First-principles data

compound & case & method & remark & result \\
\hline
amorphous SiO2 with 4.1 OH per nm² & tricarbonyl(trimethylenemethane)ruthenium adsorbed on a full inhibitor layer of butanoic acid (bound by nPrCOOH + OH* → C4H7O2* + H2O; 3.4 per nm²), 1.45 nm² cell & transition-state theory on rev-vdW-DF2//r2SCAN+rVV10 & not checked against measurements; one patch of a glass that a learned potential made; the slab has a lower form; with estimated vibrations & Arrhenius activation energy of molecular desorption at 250 °C 0.52 eV; base-10 logarithm of the rate constant for desorption of the intact molecule in s⁻¹ at 150 °C 11.3; base-10 logarithm of the rate constant for desorption of the intact molecule in s⁻¹ at 250 °C 12.5 \\
bare (0001) face of ruthenium & bis(cyclopentadienyl)ruthenium adsorbed on a full inhibitor layer of ethanol (bound by EtOH → C2H5O* + ½ H2; 5.7 per nm²), less one molecule per cell,, 1.57 nm² cell & transition-state theory on r2SCAN+rVV10 & not checked against measurements; with estimated vibrations & Arrhenius activation energy of molecular desorption at 250 °C 0.55 eV; log10 of the desorption prefactor of the molecularly adsorbed species in s⁻¹ at 250 °C 16.3; base-10 logarithm of the rate constant for desorption of the intact molecule in s⁻¹ at 150 °C 9.7; base-10 logarithm of the rate constant for desorption of the intact molecule in s⁻¹ at 250 °C 11.0; base-10 logarithm of the rate constant for desorption of the intact molecule in s⁻¹ at 350 °C 11.8 \\
amorphous Al$_{2}$O$_{3}$ with 7.2 OH/nm² & MoO2Cl2 adsorbed on a full inhibitor layer of isopropanol (bound by iPrOH + OH* → C3H7O* + H2O; 3.6 per nm²), less one molecule per cell,, 1.11 nm² cell & transition-state theory on r2SCAN+rVV10 & not checked against measurements; one patch of a glass that a learned potential made; the slab has a lower form; with estimated vibrations & Arrhenius activation energy of molecular desorption at 400 °C 1.26 eV; log10 of the desorption prefactor of the molecularly adsorbed species in s⁻¹ at 400 °C 18.0; base-10 logarithm of the rate constant for desorption of the intact molecule in s⁻¹ at 250 °C 5.8; base-10 logarithm of the rate constant for desorption of the intact molecule in s⁻¹ at 400 °C 8.5; base-10 logarithm of the rate constant for desorption of the intact molecule in s⁻¹ at 550 °C 10.2 \\
amorphous Si$_{3}$N$_{4}$, surface groups: 4.3 NH$_{2}$/nm² + 4.3 NH/nm² & H2 adsorbed on a full inhibitor layer of benzenethiol (bound by PhSH + NH2* → C6H5S* + NH3; 3.4 per nm²), 1.16 nm² cell & transition-state theory on optB88-vdW//r2SCAN+rVV10 & r2SCAN+rVV10 missed its lab check on layers' densities and losses; one patch of a glass that a learned potential made; the slab has a lower form & Arrhenius activation energy of molecular desorption at 250 °C 0.00 eV; base-10 logarithm of the rate constant for desorption of the intact molecule in s⁻¹ at 150 °C 12.6; base-10 logarithm of the rate constant for desorption of the intact molecule in s⁻¹ at 250 °C 12.7; base-10 logarithm of the rate constant for desorption of the intact molecule in s⁻¹ at 350 °C 12.6; base-10 logarithm of the rate constant for desorption of the intact molecule in s⁻¹ at 450 °C 12.6 \\